First-principles data

Q: What does PBEsol give for substitutional nitrogen on the oxygen site (NO) (site 4 of 7) in triclinic ZrNa2Ge2O7 (P-1, No. 2) (1/14 substitution) (remark: doubtful)?
A: The computed width of the largest electronic gap close to E_F is 2.312 eV.

Task: estimate the HSE06 result for the neutral oxygen vacancy (VO) (site 2 of 4) in monoclinic FeLiSiO4 (Pc, No. 7) (periodic cell with 28 atoms) (remark: doubtful).
Answer: computed width of the largest electronic gap close to E_F 2.015 eV

Task: estimate the DD-RSH-CAM result for neutral antisite zinc on the silicon sublattice (ZnSi) in monoclinic SnZn2Si2O8 (C2/m, No. 12) (periodic cell with 26 atoms) (remark: doubtful).
Answer: computed width of the largest electronic gap close to E_F 2.647 eV

Task: estimate the r2SCAN+rVV10 result for the neutral chromium vacancy (VCr) in orthorhombic perovskite CrScO3 (periodic cell with 40 atoms) (remark: not the ground state).
Answer: computed width of the largest electronic gap close to E_F 1.223 eV and computed gap between the highest occupied and lowest unoccupied levels 0.000 eV

Task: estimate the HSE12s result for the neutral vanadium vacancy (Vac_V) in cubic KVCl6 (potassium vanadium chloride) (F-43m, No. 216) (periodic cell with 32 atoms) (remark: doubtful).
Answer: computed width of the largest electronic gap close to E_F 1.161 eV and computed gap between the highest occupied and lowest unoccupied levels 1.161 eV

Q: What does HSE06 give for substitutional tin on the cadmium site (SnCd) in tetragonal CdIn2O4 (cadmium indium oxide) (I4_1/amd, No. 141) (1/4 substitution)?
A: The computed width of the largest electronic gap close to E_F is 1.256 eV and the computed gap between the highest occupied and lowest unoccupied levels is 0.613 eV.

Task: estimate the HSE06 result for substitutional antimony on the tellurium site (SbTe) in tetragonal Ca2TeF2 (I4/mmm, No. 139) (1/5 substitution).
Answer: computed width of the largest electronic gap close to E_F 1.663 eV and computed gap between the highest occupied and lowest unoccupied levels 0.000 eV

Q: What does mTASK give for BiInO3 (Pnma)?
A: The computed width of the largest electronic gap close to E_F is 3.808 eV and the computed gap between the highest occupied and lowest unoccupied levels is 3.808 eV.

Task: estimate the HSE06 result for rhombohedral Sc2Zn3O6 (scandium zinc oxide) (R3m, No. 160).
Answer: computed width of the largest electronic gap close to E_F 3.765 eV and computed gap between the highest occupied and lowest unoccupied levels 3.765 eV

Task: estimate the HSE06 result for substitutional antimony on the magnesium site (SbMg) in MgSiO3 post-perovskite (1/12 substitution).
Answer: computed width of the largest electronic gap close to E_F 2.831 eV, computed gap between the highest occupied and lowest unoccupied levels 1.935 eV, total spin magnetic moment of the cell 1 μB and maximum site-projected spin moment 0.197 μB
In the lab, undoped MgSiO3 (enstatite, Pbca) shows a band gap of 8.8 eV (300 K, normal-incidence specular reflectance).

Q: What does DD-RSH-CAM give for Mg3HgSe4 (Pmn21)?
A: The computed width of the largest electronic gap close to E_F is 3.113 eV and the computed gap between the highest occupied and lowest unoccupied levels is 3.113 eV.

Q: What does PBEsol give for substitutional manganese on the copper site (MnCu) in orthorhombic Cu2AgPS4 (Pmn2_1, No. 31) (1/8 substitution) (remark: doubtful)?
A: The computed width of the largest electronic gap close to E_F is 0.405 eV.